DFT results

At the r2SCAN+rVV10 shifted to the HSE06 gap level, C10H12N6O2 (P21/c) shows a refractive index at 589 nm for light polarized at 8° to a of 1.57, a refractive index at 589 nm for light polarized nearly perpendicular to the ab plane of 1.89 and a refractive index n_b at 589 nm of 1.97.
According to r2SCAN shifted to the HSE06 gap, K4Pd(PO4)2 (C2/m) has a refractive index n_b at 589 nm of 1.56, a refractive index at 589 nm for light polarized at 41° to a of 1.57 and an index of refraction at 589 nm for light polarized 48° from the c-axis of 1.76.
At the r2SCAN+rVV10 shifted to the HSE06 gap level, C8H14N2O7S2 (P2/c, monoclinic) shows an index of refraction at 589 nm for light polarized 6° from the c-axis of 1.64, a refractive index n_b at 589 nm of 1.72 and a refractive index (589 nm, nearly ⊥ bc plane) of 1.78.
At the r2SCAN shifted to the HSE06 gap level, Li2CdNpF8 (lithium cadmium neptunium fluoride) (I-4, tetragonal) shows a refractive index at 589 nm (E ⊥ c) of 1.54 and a c-axis refractive index at 589 nm of 1.57.